At the r2SCAN level, Ti4RuGe (Pm) shows a V/N of 16.2 Å3/atom.